Relaxed structures from a DFT study of interstitial F near the interface of amorphous HfO2 on amorphous InGaZn4O7

They can include metastable forms and reference structures, such as a clean host or a free molecule. Learned potentials proposed many of the starting structures, and made any amorphous part.

A periodic cell (FGa11Hf40In11O157Zn44, charge -1), relaxed in r2SCAN:
264
Lattice="11 0 0 0 11 0 0 0 26.5684" pbc="T T T"
O 4.374 8.6 0.14
O 10.962 7.125 0.568
O 2.931 6.48 0.657
In 1.532 2.498 0.826
O 6.758 8.958 0.928
O 9.715 9.498 0.899
Zn 0.17 10.78 1.028
Zn 7.339 7.103 1.118
O 6.166 5.545 1.328
Zn 5.906 1.779 1.438
O 1.33 4.46 1.446
Zn 2.845 8.363 1.458
O 1.83 9.941 1.587
In 7.982 10.499 1.598
O 5.172 10.963 1.552
O 10.89 1.579 2.001
Zn 4.419 6.029 1.968
Zn 3.327 0.034 2.164
Zn 10.175 7.938 2.19
O 7.823 1.433 2.32
O 2.657 1.851 2.466
Zn 5.534 9.126 2.527
O 5.448 3.213 2.625
O 8.921 4.123 2.665
Zn 6.947 4.366 2.692
Ga 9.327 2.357 2.751
O 8.433 7.25 2.781
O 4.228 7.794 2.888
Zn 1.481 5.16 3.194
O 3.462 5.403 3.599
O 7.052 9.945 3.585
Zn 1.005 1.826 3.696
In 3.756 3.207 3.739
O 0.133 6.498 3.65
O 10.265 9.162 3.926
O 3.998 10.573 4.022
In 9.059 5.708 4.113
Zn 5.795 0.219 4.391
O 1.73 3.513 4.422
O 9.982 1.873 4.496
Zn 8.219 8.699 4.472
O 7.113 4.877 4.623
Ga 3.612 7.018 4.626
O 2.198 8.347 4.582
Zn 10.155 10.939 4.713
Ga 0.417 7.944 4.772
O 5.039 2.044 5.036
O 1.282 0.292 5.084
Ga 2.746 10.021 5.174
Zn 6.38 3.35 5.456
O 8.287 7.197 5.666
O 5.054 7.373 5.716
O 10.063 4.953 5.85
Zn 1.064 4.684 5.894
Zn 9.578 3.058 6.087
Zn 6.534 6.138 6.087
O 8.895 10.388 6.088
O 2.399 6.086 6.219
O 6.012 10.813 6.388
Ga 1.198 1.345 6.633
O 0.106 7.934 6.582
O 7.786 2.412 6.712
Zn 4.695 1.28 6.764
Zn 5.327 8.95 6.822
Ga 7.687 0.493 6.933
O 0.483 2.996 6.911
O 5.357 4.493 6.855
O 3.29 9.488 6.895
In 9.473 6.572 7.314
O 2.869 1.127 7.387
Zn 10.197 9.569 7.355
Zn 3.74 5.332 7.467
Zn 2.009 7.67 7.556
O 0.091 0.31 7.689
O 7.631 5.543 7.952
In 6.604 3.668 8.399
O 6.283 8.335 8.419
O 5.264 2.023 8.475
Ga 2.687 10.457 8.483
O 7.707 0.273 8.743
Zn 0.652 3.891 8.702
O 10.7 5.576 8.702
O 9.38 8.403 8.734
O 3.493 6.889 8.773
O 1.458 9.106 8.846
O 2.607 4.164 8.899
Zn 3.33 2.373 9.158
Ga 0.249 0.937 9.428
Zn 5.76 0.569 9.636
In 6.748 6.499 9.596
O 4.212 10.245 9.621
Zn 4.577 8.305 9.682
O 2.052 0.798 9.802
O 10.677 2.609 9.792
In 7.702 9.364 9.827
O 5.364 4.931 9.997
In 10.909 8.961 10.281
Zn 8.316 1.373 10.426
O 7.399 3.138 10.39
In 3.307 5.536 10.44
Ga 10.291 5.934 10.434
O 10.094 10.916 10.375
O 8.45 6.124 10.848
O 6.237 8.053 10.945
O 4.109 2.115 10.959
O 0.554 7.131 11.015
O 6.944 0.024 11.097
Zn 5.598 3.377 11.315
In 3.359 0.036 11.517
O 8.995 8.884 11.511
O 3.759 7.312 11.591
Zn 8.431 4.296 11.651
O 10.455 4.576 11.684
Zn 10.8 2.66 11.753
O 1.574 9.906 11.915
Zn 2.045 8.048 12.07
O 2.403 4.678 12.176
O 9.14 1.618 12.311
Zn 9.454 10.64 12.27
Zn 2.854 2.714 12.403
Zn 8.27 7.386 12.52
Ga 5.199 7.992 12.619
O 4.77 9.821 12.627
O 1.094 1.914 12.934
Zn 0.576 5.498 13.042
Zn 6.481 10.776 12.954
O 5.054 3.986 13.078
O 3.74 1.079 13.379
O 6.543 6.955 13.428
O 8.171 4.107 13.559
O 1.464 7.169 13.677
Zn 1.074 10.887 13.663
O 6.603 1.583 13.767
Zn 3.47 4.949 13.835
O 9.594 6.694 13.811
Ga 8.315 2.283 13.881
O 10.235 10.002 13.917
Zn 6.445 4.984 14.1
Zn 10.765 8.133 14.305
O 7.255 9.571 14.299
O 10.947 4.285 14.529
Zn 4.117 10.348 14.535
O 4.57 8.147 14.611
Hf 4.899 2.259 14.696
O 2.982 3.189 14.734
O 2.274 9.767 14.813
Hf 1.071 2.655 14.962
O 9.375 1.594 15.227
Hf 9.312 5.292 15.315
Hf 2.631 7.772 15.306
O 1.001 0.802 15.535
O 3.02 5.782 15.514
Hf 6.595 7.856 15.523
Hf 8.819 10.32 15.458
O 5.736 3.816 15.637
O 7.363 5.982 15.663
O 4.786 0.681 15.98
O 0.697 7.973 16.085
O 8.537 8.371 16.165
O 8.305 3.849 16.308
O 7.558 0.479 16.559
O 10.328 9.991 16.724
O 1.354 3.357 16.854
Hf 1.374 10.256 16.85
O 9.972 6 17.037
O 5.385 6.588 17.002
O 5.902 9.114 17.016
O 2.981 8.765 17.081
Hf 8.695 2.148 17.248
Hf 2.827 4.715 17.237
Hf 6.472 4.75 17.354
Hf 10.225 7.965 17.525
Hf 5.834 0.081 17.659
O 4.379 3.73 17.767
O 1.878 0.722 18.079
Hf 4.489 7.949 18.156
O 10.085 1.007 18.313
O 7.16 2.906 18.326
O 10.084 3.482 18.274
O 2.948 6.29 18.508
Hf 0.767 2.275 18.578
O 0.648 9.186 18.616
O 7.796 6.068 18.673
O 4.632 9.954 18.944
O 7.404 0.276 19.037
O 8.886 8.699 18.965
O 5.12 1.528 19.203
O 2.131 3.9 19.219
Hf 9.51 5.168 19.227
O 0.132 6.665 19.245
F 5.612 4.921 19.342
Hf 9.242 10.651 19.618
O 5.591 7.552 19.841
Hf 4.204 3.368 19.867
Hf 1.697 5.693 20.236
Hf 7.649 7.688 20.225
Hf 7.109 2.032 20.308
O 8.472 3.73 20.492
Hf 1.113 8.944 20.495
Hf 4.34 0.073 20.557
O 0.48 2.072 20.571
O 2.38 10.466 20.678
O 8.88 1.188 20.864
O 10.809 4.706 20.875
O 2.609 7.582 20.868
O 3.283 1.842 20.999
O 8.886 6.431 21.024
O 10.786 10.399 21.033
O 5.754 3.28 21.215
O 3.472 4.93 21.226
O 8.277 9.552 21.298
O 6.126 0.547 21.466
Hf 9.849 2.814 21.63
Hf 4.681 7.391 21.687
Hf 1.579 0.95 21.876
O 4.703 9.464 21.86
O 10.936 7.931 22.036
O 6.692 7.962 22.17
O 1.35 5.837 22.403
O 5.719 5.863 22.641
Hf 10.115 5.942 22.556
Hf 6.599 10.012 22.673
O 7.855 2.546 22.76
O 1.649 3.051 22.903
Hf 9.921 9.861 22.884
O 10.822 1.127 23.045
Hf 6.46 4.037 22.98
O 1.431 9.69 22.975
Hf 2.858 4.517 23.142
O 10.25 3.938 23.304
O 3.608 7.355 23.404
Hf 1.568 7.664 23.411
O 8.232 5.465 23.51
O 8.275 10.86 23.586
O 2.593 0.84 23.686
O 4.568 3.467 23.687
O 8.877 8.207 23.761
Hf 7.084 7.081 24.101
O 5.699 0.629 24.295
O 10.984 6.741 24.51
O 6.082 8.919 24.511
Hf 0.382 2.507 24.556
Hf 7.72 1.478 24.672
O 2.457 5.653 24.832
O 10.72 9.728 24.813
Hf 4.06 1.839 24.891
Hf 1.819 10.426 24.934
O 7.096 3.546 25.013
Zn 9.028 4.165 24.976
O 9.472 2.098 25.24
O 2.131 8.431 25.244
O 5.593 6.123 25.272
O 2.308 2.921 25.483
Hf 3.893 7.146 25.474
Hf 9.853 8.102 25.661
O 3.615 0.017 25.846
O 10.889 4.155 25.797
O 8.181 7.02 25.922
O 0.83 0.882 26.029
Hf 5.533 10.171 26.087
Zn 5.85 4.392 26.293
O 7.245 0.388 26.357
Hf 1.08 5.651 26.389
O 4.995 2.626 26.467

A periodic cell (FGa11Hf40In11O157Zn44, charge -1), relaxed in r2SCAN:
264
Lattice="11 0 0 0 11 0 0 0 26.5684" pbc="T T T"
O 4.344 8.629 0.144
O 2.912 6.5 0.604
O 10.992 7.196 0.65
In 1.56 2.566 0.759
O 6.708 9.044 0.971
O 9.681 9.581 0.97
Zn 0.127 10.875 1.058
Zn 7.295 7.195 1.225
Zn 5.874 1.827 1.34
O 6.139 5.612 1.325
O 1.274 4.501 1.378
Zn 2.798 8.383 1.415
O 1.797 9.983 1.518
O 5.117 0.021 1.605
In 7.928 10.581 1.625
Zn 4.375 6.082 1.933
O 10.883 1.656 1.999
Zn 3.267 0.067 2.174
Zn 10.166 7.997 2.248
O 7.806 1.482 2.396
O 2.64 1.905 2.426
O 5.45 3.238 2.576
Zn 5.483 9.19 2.584
O 8.914 4.168 2.68
Zn 6.938 4.403 2.681
Ga 9.322 2.401 2.776
O 8.423 7.302 2.84
O 4.183 7.834 2.873
Zn 1.457 5.174 3.138
O 3.443 5.434 3.572
O 7.031 9.974 3.624
Zn 1 1.87 3.682
In 3.759 3.245 3.699
O 0.127 6.498 3.682
O 10.277 9.178 3.962
O 3.986 10.603 4.027
In 9.052 5.733 4.146
Zn 5.789 0.299 4.366
O 1.73 3.553 4.395
O 9.992 1.894 4.513
Zn 8.211 8.733 4.521
O 7.096 4.904 4.618
Ga 3.613 7.042 4.607
O 2.194 8.361 4.597
Zn 10.169 10.961 4.736
Ga 0.418 7.945 4.797
O 5.024 2.094 5.03
O 1.291 0.319 5.079
Ga 2.746 10.036 5.185
Zn 6.389 3.374 5.464
O 8.292 7.21 5.708
O 5.068 7.395 5.686
Zn 1.065 4.7 5.879
O 10.063 4.965 5.878
Zn 9.588 3.069 6.106
Zn 6.543 6.159 6.105
O 8.915 10.389 6.112
O 2.417 6.092 6.239
O 6.024 10.858 6.377
Ga 1.209 1.352 6.64
O 0.117 7.924 6.603
O 7.791 2.42 6.72
Zn 5.39 8.989 6.741
Zn 4.689 1.31 6.76
Ga 7.704 0.501 6.944
O 0.498 3.003 6.901
O 5.391 4.515 6.873
O 3.317 9.485 6.891
O 2.875 1.121 7.403
In 9.494 6.57 7.357
Zn 10.219 9.561 7.393
Zn 3.736 5.285 7.46
Zn 2.019 7.655 7.555
O 0.132 0.293 7.703
O 7.671 5.511 7.985
O 6.383 8.335 8.336
In 6.62 3.643 8.412
O 5.269 2.009 8.489
Ga 2.697 10.445 8.475
Zn 0.685 3.877 8.701
O 10.75 5.574 8.742
O 7.746 0.261 8.754
O 2.653 4.123 8.848
O 3.523 6.885 8.822
O 9.437 8.379 8.769
O 1.487 9.078 8.846
Zn 3.354 2.338 9.218
Ga 0.281 0.903 9.449
Zn 4.681 8.331 9.448
Zn 5.771 0.547 9.634
In 6.79 6.441 9.625
O 4.237 10.226 9.588
O 2.085 0.746 9.841
O 10.711 2.582 9.773
In 7.741 9.33 9.817
O 5.391 4.87 10.011
O 7.417 3.099 10.391
In 3.33 5.49 10.417
In 0.005 8.914 10.351
O 10.17 10.855 10.413
Zn 8.295 1.321 10.458
Ga 10.343 5.894 10.485
O 8.49 6.108 10.883
O 6.083 7.967 10.854
O 4.144 2.046 11.025
O 0.592 7.084 11.116
O 6.921 10.958 11.092
Zn 5.627 3.325 11.349
O 8.987 8.858 11.509
In 3.391 10.917 11.533
Zn 8.448 4.255 11.638
Zn 10.779 2.597 11.735
O 10.458 4.519 11.72
O 2.328 4.527 12.002
O 1.661 9.707 11.953
O 3.769 6.831 12.085
O 9.112 1.557 12.306
Zn 2.11 7.869 12.304
Zn 9.502 10.599 12.299
Zn 2.769 2.605 12.365
Zn 8.388 7.377 12.575
Ga 5.214 7.886 12.608
O 4.788 9.678 12.598
O 1.046 1.737 12.854
Zn 6.453 10.73 12.963
O 5.184 3.956 13.14
Zn 0.602 5.371 13.106
O 3.714 0.835 13.438
O 6.631 6.992 13.403
O 8.193 4.071 13.537
Zn 3.524 5.078 13.504
Zn 1.179 10.662 13.713
O 6.596 1.566 13.784
Ga 8.321 2.249 13.9
O 9.608 6.63 13.909
O 1.484 6.964 13.877
O 10.284 9.876 13.905
Zn 6.503 5.043 13.994
O 7.307 9.567 14.276
O 2.915 3.107 14.372
Zn 10.863 8.032 14.407
Hf 4.816 2.185 14.616
O 10.918 4.182 14.593
Zn 4.127 10.143 14.611
O 4.617 8.123 14.759
Hf 1.044 2.505 14.859
O 2.31 9.478 14.949
O 9.477 1.549 15.174
O 3.338 5.603 15.322
Hf 9.315 5.211 15.355
Hf 8.867 10.298 15.432
O 1.117 0.653 15.465
Hf 6.609 7.851 15.506
O 7.307 5.888 15.591
Hf 2.675 7.468 15.668
O 4.79 0.665 15.982
O 5.155 3.633 16.006
O 8.149 3.723 16.165
O 0.724 7.875 16.215
O 8.555 8.356 16.188
O 7.63 0.5 16.538
O 1.7 3.116 16.671
O 10.381 9.969 16.664
Hf 1.456 10.163 16.865
Hf 3.287 4.367 16.96
O 5.512 6.683 17.023
O 6.071 9.255 16.974
O 9.85 6.019 17.106
Hf 8.735 2.133 17.255
O 3.086 8.665 17.298
Hf 6.582 4.744 17.374
Hf 10.197 8.02 17.546
Hf 5.908 0.242 17.646
O 2.36 5.953 17.742
O 1.971 0.674 18.02
O 10.208 3.491 17.968
Hf 4.838 8.15 18.177
O 10.144 1.004 18.293
O 7.24 2.906 18.363
O 4.802 4.369 18.415
Hf 0.9 2.258 18.454
O 0.6 9.278 18.605
O 7.715 5.744 18.7
O 4.748 10.085 18.883
O 2.401 3.67 18.99
O 7.504 0.412 19.081
Hf 9.607 5.129 19.145
O 8.944 8.746 19.088
O 5.082 1.587 19.193
O 0.171 6.84 19.3
F 3.914 6.74 19.571
Hf 1.835 5.642 19.733
Hf 9.322 10.759 19.654
O 5.976 7.873 19.885
Hf 4.167 3.254 20.036
O 0.218 4.454 20.325
O 0.678 1.838 20.433
Hf 7.228 2.113 20.436
O 8.734 3.695 20.416
Hf 4.353 0.051 20.549
Hf 7.839 7.83 20.526
Hf 0.997 8.805 20.458
O 2.408 10.292 20.638
O 9.032 1.275 20.966
O 9.04 6.329 21.041
O 5.857 3.531 21.07
O 10.83 10.365 21.07
O 3.327 1.706 21.184
O 3.173 4.776 21.206
O 2.374 7.495 21.162
O 6.148 0.569 21.439
O 8.321 9.639 21.43
Hf 10.253 2.904 21.458
Hf 4.63 7.419 21.545
O 4.724 9.492 21.841
Hf 1.577 0.72 21.879
O 10.854 8.02 22.138
O 5.563 5.86 22.293
O 6.724 8.005 22.347
O 1.036 5.767 22.576
O 7.486 2.528 22.746
O 1.322 2.986 22.749
Hf 6.536 10.075 22.74
Hf 9.98 6.143 22.821
Hf 9.939 9.943 22.945
Hf 6.315 4.171 23.017
O 1.413 9.739 23.036
O 10.788 1.022 23.055
O 10.045 4.024 23.144
Hf 2.553 4.456 23.088
Hf 1.633 7.638 23.326
O 3.695 7.487 23.37
O 4.418 3.517 23.588
O 8.042 5.538 23.598
O 2.512 0.881 23.735
O 8.222 10.842 23.709
O 8.954 8.132 23.821
O 5.615 0.644 24.277
Hf 7.088 7.225 24.277
Hf 0.272 2.471 24.524
Hf 7.593 1.548 24.615
O 6.041 9.001 24.606
O 2.442 5.765 24.748
O 10.998 6.841 24.658
Hf 3.988 1.902 24.829
Zn 8.942 4.163 24.937
O 10.695 9.818 24.914
Hf 1.782 10.436 24.985
O 7.008 3.583 25.056
O 9.377 2.144 25.175
O 5.569 6.104 25.165
O 2.146 8.456 25.21
O 2.214 3.046 25.314
Hf 3.888 7.204 25.415
O 10.832 4.231 25.669
Hf 9.882 8.191 25.774
O 3.563 0.105 25.892
O 0.796 0.983 26.042
O 8.166 7.172 26.047
Hf 5.449 10.254 26.15
Zn 5.778 4.436 26.323
Hf 1.046 5.723 26.314
O 7.097 0.574 26.426
O 4.819 2.72 26.45

A periodic cell (FGa11Hf40In11O157Zn44, charge +1), relaxed in r2SCAN:
264
Lattice="11 0 0 0 11 0 0 0 26.5684" pbc="T T T"
O 4.366 8.571 0.077
O 2.9 6.413 0.635
O 10.883 7.107 0.595
In 1.47 2.533 0.838
O 6.708 8.986 0.947
O 9.668 9.51 0.914
Zn 0.093 10.803 1.109
Zn 7.29 7.134 1.155
O 6.142 5.559 1.325
O 1.854 9.972 1.295
Zn 5.853 1.793 1.421
O 1.173 4.473 1.45
Zn 2.836 8.347 1.401
O 5.129 10.978 1.53
In 7.929 10.526 1.606
O 10.834 1.584 2.033
Zn 4.386 6.01 1.964
Zn 3.28 0.051 2.121
Zn 10.124 7.928 2.217
O 7.764 1.455 2.33
O 2.602 1.857 2.46
O 5.38 3.246 2.581
Zn 5.483 9.159 2.553
O 8.878 4.133 2.685
Zn 6.905 4.37 2.703
Ga 9.271 2.368 2.787
O 8.38 7.267 2.813
O 4.175 7.804 2.842
Zn 1.431 5.176 3.187
O 3.412 5.421 3.595
O 7.012 9.963 3.601
Zn 0.958 1.853 3.717
In 3.714 3.218 3.735
O 0.09 6.515 3.661
O 10.249 9.185 3.916
O 3.965 10.58 3.982
In 9.024 5.714 4.135
Zn 5.76 0.268 4.374
O 1.697 3.535 4.422
O 9.941 1.884 4.523
Zn 8.182 8.704 4.48
O 7.071 4.889 4.626
Ga 3.586 7.044 4.598
O 2.171 8.367 4.567
Zn 10.132 10.949 4.727
Ga 0.389 7.963 4.775
O 5.005 2.076 5.036
O 1.267 0.309 5.085
Ga 2.732 10.038 5.168
Zn 6.355 3.37 5.481
O 8.267 7.204 5.688
O 5.045 7.399 5.668
Zn 1.043 4.7 5.903
O 10.045 4.967 5.869
Zn 9.56 3.075 6.113
Zn 6.515 6.158 6.09
O 8.889 10.39 6.108
O 2.386 6.103 6.25
O 6.003 10.859 6.375
Ga 1.188 1.357 6.64
O 0.094 7.945 6.583
O 7.763 2.427 6.732
Zn 5.374 8.99 6.717
Zn 4.673 1.311 6.774
Ga 7.685 0.509 6.932
O 0.468 3.005 6.918
O 5.363 4.526 6.888
O 3.301 9.5 6.879
In 9.476 6.578 7.331
O 2.855 1.137 7.403
Zn 10.196 9.574 7.373
Zn 3.709 5.301 7.468
Zn 1.993 7.67 7.546
O 0.119 0.296 7.708
O 7.659 5.514 7.982
O 6.369 8.343 8.316
In 6.602 3.654 8.417
O 5.243 2.028 8.503
Ga 2.683 10.467 8.468
O 7.72 0.276 8.746
Zn 0.661 3.894 8.709
O 10.736 5.6 8.727
O 3.51 6.902 8.829
O 9.419 8.393 8.759
O 2.627 4.153 8.882
O 1.488 9.09 8.851
Zn 3.336 2.366 9.218
Ga 0.267 0.93 9.442
Zn 4.657 8.366 9.403
Zn 5.77 0.554 9.616
In 6.768 6.463 9.598
O 4.222 10.258 9.591
O 2.071 0.783 9.843
O 10.688 2.602 9.791
In 7.727 9.352 9.792
O 5.377 4.903 10.052
In 10.973 8.943 10.316
Zn 8.296 1.352 10.432
O 7.394 3.118 10.406
In 3.321 5.522 10.434
O 10.142 10.884 10.397
Ga 10.321 5.929 10.461
O 6.074 8.012 10.822
O 8.466 6.129 10.876
O 4.113 2.105 11.049
O 0.565 7.121 11.113
O 6.92 10.993 11.091
Zn 5.61 3.362 11.379
O 8.967 8.883 11.495
In 3.37 10.989 11.532
Zn 8.464 4.262 11.608
Zn 10.793 2.624 11.747
O 10.462 4.552 11.699
O 1.639 9.789 11.955
O 2.334 4.603 12.069
O 3.749 6.886 12.104
Zn 2.098 7.947 12.228
O 9.112 1.601 12.301
Zn 9.453 10.632 12.258
Zn 2.779 2.684 12.389
Zn 8.367 7.392 12.534
Ga 5.208 7.955 12.523
O 4.746 9.733 12.608
O 1.067 1.808 12.911
Zn 6.412 10.804 12.943
Zn 0.616 5.443 13.044
O 5.187 4.02 13.207
O 6.591 7.067 13.389
O 3.765 0.934 13.469
O 8.235 4.116 13.536
Zn 3.529 5.152 13.588
Zn 1.117 10.793 13.69
O 6.579 1.636 13.792
O 1.438 7.082 13.831
Ga 8.313 2.291 13.877
Zn 6.56 5.124 13.908
O 9.592 6.666 13.88
O 10.247 9.968 13.888
Zn 10.781 8.119 14.344
O 7.227 9.63 14.269
O 2.96 3.203 14.414
O 10.972 4.258 14.583
Zn 4.129 10.233 14.618
Hf 4.824 2.24 14.665
O 4.548 8.19 14.8
Hf 1.102 2.617 14.908
O 2.268 9.666 14.931
O 9.4 1.584 15.192
Hf 9.356 5.247 15.323
O 3.236 5.724 15.436
Hf 8.797 10.391 15.373
O 1.02 0.772 15.519
O 7.344 5.918 15.543
Hf 2.599 7.662 15.509
Hf 6.581 7.886 15.47
O 4.776 0.722 16.026
O 8.516 8.392 16.108
O 5.097 3.704 16.185
O 8.188 3.783 16.206
O 0.644 8.039 16.169
O 7.557 0.548 16.509
O 1.776 3.23 16.732
O 10.243 10.073 16.681
O 5.972 9.235 16.939
Hf 1.325 10.258 16.86
Hf 3.333 4.468 17.022
O 5.608 6.662 17.027
O 9.872 6.061 17.1
Hf 8.735 2.119 17.292
Hf 6.72 4.813 17.321
O 2.955 8.694 17.283
Hf 10.076 8.082 17.479
Hf 5.899 0.205 17.652
O 2.015 6.049 17.812
O 10.246 3.529 17.928
O 1.94 0.711 18.038
Hf 4.699 8.092 18.108
O 10.181 1.079 18.341
O 7.274 3 18.383
O 3.376 6.149 18.398
Hf 0.918 2.322 18.511
F 5.018 4.37 18.599
O 7.763 5.873 18.749
O 0.357 9.38 18.653
O 7.578 0.486 18.999
O 2.564 3.709 19.03
O 8.736 8.723 18.95
O 4.882 9.953 18.962
O 5.016 1.549 19.176
Hf 9.672 5.12 19.156
O 0.172 6.864 19.457
Hf 9.383 10.675 19.614
O 5.644 7.446 19.829
Hf 1.83 5.618 19.992
Hf 4.154 3.118 20.208
O 0.255 4.353 20.295
Hf 7.688 7.65 20.3
Hf 7.305 2.098 20.432
O 8.802 3.664 20.407
Hf 1.043 8.718 20.385
O 0.789 1.831 20.482
O 2.427 10.259 20.6
Hf 4.366 10.961 20.56
O 2.695 7.483 20.666
O 9.08 1.2 20.931
O 9.011 6.366 20.996
O 5.898 3.516 21.08
O 10.897 10.314 21.072
O 3.372 4.832 21.245
O 3.399 1.632 21.335
O 8.349 9.546 21.315
O 6.188 0.515 21.372
Hf 10.284 2.816 21.504
Hf 4.651 7.397 21.664
Hf 1.601 0.623 21.93
O 4.717 9.449 21.88
O 10.957 8.035 22.131
O 6.715 7.975 22.157
O 1.207 5.873 22.329
O 5.654 5.903 22.593
O 7.58 2.482 22.694
Hf 6.612 10.029 22.659
O 1.409 3.073 22.813
Hf 9.961 6.145 22.76
Hf 9.899 9.884 22.862
O 10.799 1.046 22.964
Hf 6.374 4.081 23.047
O 10.126 4.109 23.05
Hf 2.636 4.521 23.123
O 1.649 9.705 23.106
O 3.566 7.378 23.385
Hf 1.544 7.663 23.476
O 4.439 3.475 23.596
O 8.093 5.459 23.57
O 8.246 10.799 23.633
O 8.924 8.039 23.698
O 2.296 0.972 23.887
Hf 7.013 7.109 24.133
O 5.657 0.624 24.233
Hf 0.435 2.339 24.544
O 6.09 8.944 24.489
Hf 7.643 1.483 24.619
O 10.948 6.733 24.601
Zn 9.055 4.076 24.844
O 2.362 5.689 24.781
O 10.705 9.691 24.789
Hf 4.009 1.867 24.865
O 7.072 3.519 25.02
O 9.462 2.081 25.056
Hf 1.812 10.37 25.125
O 5.551 6.064 25.232
O 2.063 8.342 25.341
O 2.301 2.976 25.503
Hf 3.852 7.093 25.467
O 10.909 4.104 25.651
Hf 9.812 8.12 25.713
O 3.636 0.021 25.811
O 8.097 7.122 25.937
O 0.765 0.892 26.095
Hf 5.524 10.172 26.077
O 7.211 0.416 26.337
Zn 5.853 4.379 26.324
O 4.962 2.626 26.424
Hf 1.006 5.641 26.368
